Calculated properties

lead zirconate [P4mm] by GGA-PBE → energy per atom referenced to the Pm-3m structure -38.23 meV/atom